First-principles data

Formula & Space group & Method & Modulus of elasticity in shear [GPa] & Young's modulus [GPa] \\
\hline
FSbTh & P-6m2, #187 & r2SCAN+rVV10 & 54 & 138 \\
Cu2HgSnSe3S & Cm & r2SCAN & 22 & 60 \\
AlLaO6SiSr & F-43m, #216 & r2SCAN & 147 & 360 \\
Ge32MoSi16Sn15 & P-4, #81 & r2SCAN & 47 & 114 \\
Se4Ti5 & I4/m, #87 & r2SCAN & 41 & 100 \\
CuLaPd5Sn & P4/mmm, #123 & r2SCAN & 46 & 123 \\
V9W3Fe4Sb2 & Imm2 & r2SCAN & 70 & 180 \\
Hf3Si3Ta2 & P6_3/mcm, #193 & r2SCAN & 92 & 235 \\
Na2O4W & P-1, #2 & r2SCAN & 18 & 46 \\
Cs2S8O25 & P-1 & r2SCAN+rVV10 & 6 & 15 \\
LiCuSiS3 & Cc & r2SCAN+rVV10 & 28 & 74 \\
CaYSiO3N & Pnma & r2SCAN & 58 & 146 \\